When CuPt-ordered Ga$_{2}$PAs is calculated with PBE, the shear modulus (Hill average) is 45.68 GPa, the Young's modulus (Hill average) is 112.0 GPa, the elastic constant C11 is 136.4 GPa, the elastic constant C12 is 38.10 GPa and the elastic constant C13 is 29.93 GPa.

We ran MACE-MPA-0 (machine-learned potential) on monoclinic MnFePd$_{3}$Ni$_{3}$ in P2/m, No. 10 and found that its shear modulus (Hill average) is 75.08 GPa, its Young's modulus (Hill average) is 195.9 GPa, its Poisson's ratio (Hill average) is 0.305, its longitudinal speed of sound in a polycrystal is 5.306 km/s, its transverse speed of sound in a polycrystal is 2.813 km/s and its elastic Debye temperature is 395.4 K.

When 2H-cadmium iodide is calculated with LDA, the shear modulus (Hill average) is 11.15 GPa, the Young's modulus (Hill average) is 28.63 GPa and the energy relative to the R-3m structure is -0.62 meV/atom. Experimentally, it has a shear modulus of 8.51 GPa (CdI2 type, 298 K, Hill average of single-crystal elastic constants, Brillouin scattering).

We ran PET-OMAD-S (machine-learned potential) on Sn2GeSi in P3m1 and found that its shear modulus (Hill average) is 26.67 GPa, its Young's modulus (Hill average) is 68.46 GPa, its elastic constant C11 is 91.02 GPa, its elastic constant C12 is 38.71 GPa, its elastic constant C13 is 29.47 GPa and its elastic constant C33 is 97.51 GPa.